r2SCAN gives the Ga6La4O15 (121) surface (space group Ima2) (remark: may be polar) a surface energy γ of 1.24 J m⁻². r2SCAN gives the Al6Fe10B (21-31) surface (space group P-31m) a surface energy γ of 2.09 J m⁻². r2SCAN gives the Al3NiHf2 (11-23) surface (space group R-3m) a surface energy γ of 2.03 J m⁻². r2SCAN gives the ZnSc3O (111) surface (space group Pm-3m) a surface energy γ of 1.56 J m⁻². r2SCAN gives the (01-12) surface of CuFeO3 (space group R-3) a surface energy γ of 0.99 J m⁻². r2SCAN+rVV10 gives the ZnPrCa2 (114) surface (space group I4/mmm) (remark: perhaps lowered by a distortion) a surface energy γ of 0.84 J m⁻². r2SCAN predicts that the (113) surface of Zr2CoGa8 (space group P4/mmm) (no spin) has a surface energy γ of 0.93 J m⁻². r2SCAN gives the CrTiAs2 (211) surface (space group Pmma) a surface energy γ of 1.17 J m⁻².